pristine (111) facet of Ir, ordered monolayer of the sulfonic acid C18H38O3S (R-SO3H → RSO3* + ½ H2, R = octadecyl), surface density 3.93 molecules per nm², 1 in each cell by optB88-vdW on rev-vdW-DF2 geometries (remark: this kind of calculation missed its lab check; such changes were mostly too negative; noisy by about 0.05 eV) -> change in work function after coating (Δφ) -0.40 eV
pristine Mo(110) slab, band of the Al-C stretch of CH3 bonded to Al (one mode per cell) at the reacting site after the step AlMe3 → AlMe2* + Me*, cell area 1.1 nm² by rev-vdW-DF2 (remark: such values missed their lab check in r2SCAN+rVV10; the product may have lower forms) -> harmonic wavenumber 619 1/cm